DFT results

Calculations on Fe4Co3Pt2 in Imm2, #44 with PET-OMat-S (machine-learned potential) yield a Voigt–Reuss–Hill shear modulus of 54.29 GPa, a Hill Young's modulus EH of 144.4 GPa, a Poisson's ratio (Voigt–Reuss–Hill average) of 0.330, a longitudinal sound velocity vl (polycrystalline) of 4.281 km s⁻¹, an aggregate shear-wave velocity VS of 2.158 km s⁻¹ and an elastic Debye temperature θD of 310.3 K.